monoclinic HfO₂, W replacing Hf complexed with Ca replacing Hf, charge -2, spin 1, about C1 symmetry, nucleus: O with 1 W at 1.97 Å, 1 Hf at 2.00 Å and 1 Ca at 2.34 Å, 1.97 Å from the atom with the most spin by DFT-HSE06 → ¹⁷O HFC principal value A_ii (lowest in magnitude) 1.88 MHz, oxygen-17 hyperfine interaction tensor eigenvalue with the middle absolute value -4.99 MHz, principal component of A(¹⁷O) with the largest absolute value 5.51 MHz, core-polarisation term of the isotropic ¹⁷O HFCC 1.86 MHz
sapphire (Al₂O₃), H at an interstitial site complexed with La replacing Al, charge 0, spin 1/2, about C1 symmetry, nucleus: O with 4 Al at 1.85 to 1.98 Å and 1 H at 2.08 Å, 2.08 Å from the atom with the most spin by DFT-HSE06 (remark: this charge is never the stable one) → ¹⁷O HFC principal value A_ii (lowest in magnitude) -26.5 MHz, oxygen-17 hyperfine interaction tensor eigenvalue with the middle absolute value -26.6 MHz, principal component of A(¹⁷O) with the largest absolute value -51.6 MHz, core-polarisation term of the isotropic ¹⁷O HFCC 6.10 MHz
monoclinic ZrO2 in P21/c, Sr on Zr's site, charge -1, spin 1/2, about C1 symmetry, nucleus: O with 1 O at 2.09 Å and 4 Zr at 2.20 to 2.44 Å, 2.09 Å from the atom with the most spin by DFT-HSE06 (remark: this charge is never the stable one) → ¹⁷O HFC principal value A_ii (lowest in magnitude) -11.6 MHz, oxygen-17 hyperfine interaction tensor eigenvalue with the middle absolute value -12.7 MHz, principal component of A(¹⁷O) with the largest absolute value -214 MHz, core-polarisation term of the isotropic ¹⁷O HFCC 57.8 MHz
ordered Hf₀.₅Zr₀.₅O₂ in Pc, N replacing O complexed with Al replacing Hf, polar orthorhombic phase, Hf and Zr in alternate (001) planes, charge -1, spin 1/2, on the O site with 2 Hf and 1 Zr at a mean 2.11 Å, about C1 symmetry, nucleus: O with 1 Al at 1.99 Å, 1 Hf at 2.01 Å and 1 Zr at 2.14 Å, 2.64 Å from the atom with the most spin by DFT-HSE06 (remark: this charge is never the stable one) → ¹⁷O HFC principal value A_ii (lowest in magnitude) -3.66 MHz, oxygen-17 hyperfine interaction tensor eigenvalue with the middle absolute value -3.82 MHz, principal component of A(¹⁷O) with the largest absolute value -16.4 MHz, core-polarisation term of the isotropic ¹⁷O HFCC 3.18 MHz
anatase TiO₂ in I4₁/amd, Cr replacing Ti, charge +2, spin 1, about Cs symmetry, nucleus: O with 1 Cr at 2.01 Å and 2 Ti at 2.13 to 2.24 Å, 2.01 Å from the atom with the most spin by DFT-HSE06 (remark: a lower, rearranged state exists; the ground state is unsure) → ¹⁷O HFC principal value A_ii (lowest in magnitude) 38.1 MHz, oxygen-17 hyperfine interaction tensor eigenvalue with the middle absolute value 38.7 MHz, principal component of A(¹⁷O) with the largest absolute value -157 MHz, core-polarisation term of the isotropic ¹⁷O HFCC 55.9 MHz
B4 ZnO, Mg replacing Zn complexed with Ag replacing Zn, charge 0, spin 1/2, about C1 symmetry, nucleus: O with 3 Zn at 1.94 Å and 1 Ag at 2.29 Å, 2.29 Å from the atom with the most spin by DFT-HSE06 → ¹⁷O HFC principal value A_ii (lowest in magnitude) -0.93 MHz, oxygen-17 hyperfine interaction tensor eigenvalue with the middle absolute value -0.98 MHz, principal component of A(¹⁷O) with the largest absolute value -31.5 MHz, core-polarisation term of the isotropic ¹⁷O HFCC 8.45 MHz